First-principles data

Q: What does r2SCAN+U+rVV10 give for triclinic CsMoH$_{2}$Cl$_{8}$ [P$\bar{1}$, no. 2]?
A: The ⟨V$_{Bader}$⟩(Cs) is 36.0 Å^3, the ⟨V$_{Bader}$⟩(Mo) is 11.3 Å^3, the ⟨V$_{Bader}$⟩(H) is 3.6 Å^3 and the ⟨V$_{Bader}$⟩(Cl) is 30.0 Å^3.